Simulation summary

We ran hybrid DFT (HSE06) on Mo at the Si position (Mo$_\text{Si}$) in orthorhombic zinc silicon nitride [No. 33] (substitution level 1/8) and found that its unit-cell edge length a is 5.319 angstrom, its b is 6.304 angstrom, its c lattice constant is 5.061 angstrom, its average distance from the impurity site to the 4 nearest atoms is 1.959 angstrom and its volume change per atom is 2.997 %. When Si substituting for Al in Ga2AlNP2 [I-4m2] (1 in 5) is calculated with DFT (r2SCAN), the unit-cell edge length a is 3.635 angstrom, the c lattice constant is 15.40 angstrom, the average distance from the impurity site to the 4 nearest atoms is 2.240 angstrom and the volume change per atom is -0.414 %. When LuScHfO$_{5}$ [No. 36] is calculated with hybrid DFT (HSE06), the unit-cell edge length a is 3.970 angstrom, the b is 10.55 angstrom and the c lattice constant is 10.79 angstrom. We ran DFT (r2SCAN) on Te substituting for I (site 1 of 2) in RbKPb2I6 [R3] (1 in 18) and found that its unit-cell edge length a is 8.712 angstrom, its c lattice constant is 21.88 angstrom, its average distance from the impurity site to the 4 nearest atoms is 3.553 angstrom and its volume change per atom is 0.157 %. We ran DFT (r2SCAN) on Ga substituting for Te in a sheet of TeSe2 (1 in 16) and found that its unit-cell edge length a is 3.926 angstrom, its thickness t measured between outermost atomic centres is 3.379 angstrom, its average distance from the impurity site to the 6 nearest atoms is 2.625 angstrom and its relative change in area per atom is -1.503 %. When Ta$_{8}$NiB$_{6}$ [No. 38] (intermediate pair) is calculated with DFT (r2SCAN), the unit-cell edge length a is 9.844 angstrom, the b is 8.360 angstrom, the c lattice constant is 9.022 angstrom and the d$_{min}$(Ni–Ni) is 3.389 angstrom. When As substituting for O (next to 1 Cu) in a sheet of Sn3CuO4 (25% As) is calculated with DFT (r2SCAN), the unit-cell edge length a is 3.563 angstrom, the b is 8.650 angstrom, the thickness t measured between outermost atomic centres is 2.684 angstrom, the mean dopant–nearest-neighbour distance is 2.335 angstrom and the relative change in area per atom is 8.292 %. We ran DFT (r2SCAN) on Ca2Ni4AlSi3 [P-4m2] and found that its unit-cell edge length a is 3.968 angstrom and its c lattice constant is 9.700 angstrom.